First-principles data

## MoPt2Si2Ge, (010) film, about 9 Å thick (on the ordered crystal's own axes), with Ni for the outermost Si
HSE12s results
calculated E_gap: 0.0 eV

## tetragonal ZnIr3Ru2 (P4/mmm)
HSE results
calculated E_gap: 0.0 eV